DFT results

We ran DFT (PBE) on KYTi2O6 (potassium yttrium titanium oxide) [Amm2] and found that its calculated density is 4.375 g/cm^3, its average distance from each atom to its closest neighbor is 2.014 Å, its cell length a is 7.751 Å, its b-axis lattice constant is 5.541 Å, its c is 5.652 Å and its average distance from the Y site to its 12 nearest neighbors is 2.697 Å.
We ran PET-OMat-S (machine-learned potential) on ZrNbO4 (zirconium niobium oxide) [P-4m2] and found that its average volume per atom is 11.3 Å3/atom.